Q: What does DFT (PBEsol) give for NaLiTa$_{2}$O$_{6}$ in R3?
A: The computed bandgap energy is 3.29 eV.

Task: estimate the r2SCAN meta-GGA result for ZrNi4Zn in F-43m.
Answer: density of electronic states g(E) within roughly 0.2 eV on either side of the Fermi level 0.584 states/eV per atom